Simulation summary

Task: estimate the mTASK result for CsGeSbBr6 (P312).
Answer: electron band mass 1.31 mₑ

Q: What does r2SCAN give for MgGeP2O8 (C2/m)?
A: The electron band mass is 0.58 mₑ.